When Ca at the Mg position (site 1 of 2) in rhombohedral Mg2WMoO6 [R3, No. 146] (on 1 of 8 sublattice sites) is calculated with DFT (r2SCAN), the substitution energy is -0.85 eV.